{"compound": "Sc4Nb2In3N3", "space_group": "C2/c, #15", "method": "r2SCAN meta-GGA", "states at the Fermi level [per eV per atom]": 0.24}
{"compound": "Pa2Os3Si", "space_group": "R-3m, #166", "method": "r2SCAN meta-GGA", "states at the Fermi level [per eV per atom]": 1.00}
{"compound": "LaFe2Co2B", "space_group": "Cmm2", "method": "r2SCAN meta-GGA", "states at the Fermi level [per eV per atom]": 0.46}
{"compound": "Sc4Pd5Pt", "space_group": "C2/m", "method": "r2SCAN meta-GGA", "states at the Fermi level [per eV per atom]": 0.51}
{"compound": "K2U2ZrSe6", "space_group": "C2/m, #12", "method": "r2SCAN+rVV10", "states at the Fermi level [per eV per atom]": 0.10}
{"compound": "Ta4Cr2Al3C3", "space_group": "C2/c", "method": "r2SCAN meta-GGA", "states at the Fermi level [per eV per atom]": 0.31}
{"compound": "Pd6Cu5Si", "space_group": "Cmmm", "method": "r2SCAN meta-GGA", "states at the Fermi level [per eV per atom]": 0.19}
{"compound": "YFeAl2", "space_group": "Cmcm, #63", "method": "r2SCAN meta-GGA", "states at the Fermi level [per eV per atom]": 0.55}
{"compound": "MnAuTe2", "space_group": "R-3m", "method": "r2SCAN+rVV10", "states at the Fermi level [per eV per atom]": 0.24}
{"compound": "ScPd5Au6", "space_group": "Immm, #71", "method": "r2SCAN meta-GGA", "states at the Fermi level [per eV per atom]": 0.41}
{"compound": "NiPtIrO6", "space_group": "P-31c", "method": "r2SCAN+U", "states at the Fermi level [per eV per atom]": 0.13}
{"compound": "Zn2Ga5Al2", "space_group": "P-1, #2", "method": "r2SCAN meta-GGA", "states at the Fermi level [per eV per atom]": 0.34}
{"compound": "Mn4ZnGa3", "space_group": "Pmmm, #47", "method": "r2SCAN meta-GGA", "states at the Fermi level [per eV per atom]": 0.52}
{"compound": "CaInGe", "space_group": "C2/m, #12", "method": "r2SCAN meta-GGA", "states at the Fermi level [per eV per atom]": 0.23}
{"compound": "Zr2TiNi", "space_group": "P4mm", "method": "r2SCAN meta-GGA", "states at the Fermi level [per eV per atom]": 1.07}
{"compound": "Fe3N", "space_group": "C2221, #20", "method": "r2SCAN meta-GGA", "states at the Fermi level [per eV per atom]": 0.44}
{"compound": "Pd15CuBi4", "space_group": "P4/mmm, #123", "method": "r2SCAN meta-GGA", "states at the Fermi level [per eV per atom]": 0.34}
{"compound": "Y2AuIn3", "space_group": "Pmm2", "method": "r2SCAN meta-GGA", "states at the Fermi level [per eV per atom]": 0.52}
{"compound": "SrFe5As3", "space_group": "Cmcm, #63", "method": "r2SCAN meta-GGA", "states at the Fermi level [per eV per atom]": 0.30}
{"compound": "ZrTi2Ni3PdAs4", "space_group": "Pm", "method": "r2SCAN meta-GGA", "states at the Fermi level [per eV per atom]": 0.20}
{"compound": "ScHf5", "space_group": "P-62m, #189", "method": "r2SCAN meta-GGA", "states at the Fermi level [per eV per atom]": 0.60}
{"compound": "SmAg2In", "space_group": "Fm-3m, #225", "method": "r2SCAN meta-GGA", "states at the Fermi level [per eV per atom]": 0.32}
{"compound": "Ti6CuSb2", "space_group": "P-62m", "method": "r2SCAN meta-GGA", "states at the Fermi level [per eV per atom]": 0.75}
{"compound": "AgRuSbO6", "space_group": "C2/c", "method": "r2SCAN meta-GGA", "states at the Fermi level [per eV per atom]": 0.025}
{"compound": "Eu3Rh2B2N3", "space_group": "I4/mmm, #139", "method": "r2SCAN meta-GGA", "states at the Fermi level [per eV per atom]": 1.01}
{"compound": "Ca4InAl", "space_group": "C2/c, #15", "method": "r2SCAN meta-GGA", "states at the Fermi level [per eV per atom]": 0.42}
{"compound": "Na2Sr2Zn", "space_group": "I4/mmm, #139", "method": "r2SCAN meta-GGA", "states at the Fermi level [per eV per atom]": 0.44}
{"compound": "NiPd5As", "space_group": "P4/mmm, #123", "method": "r2SCAN meta-GGA", "states at the Fermi level [per eV per atom]": 0.37}
{"compound": "Fe15Ir", "space_group": "Pm-3m", "method": "r2SCAN meta-GGA", "states at the Fermi level [per eV per atom]": 0.73}
{"compound": "UHg2", "space_group": "P6/mmm, #191", "method": "r2SCAN meta-GGA", "states at the Fermi level [per eV per atom]": 0.47}
{"compound": "CrFe3", "space_group": "Immm", "method": "r2SCAN meta-GGA", "states at the Fermi level [per eV per atom]": 0.73}
{"compound": "BaY2In3", "space_group": "P4/mmm, #123", "method": "r2SCAN meta-GGA", "states at the Fermi level [per eV per atom]": 0.63}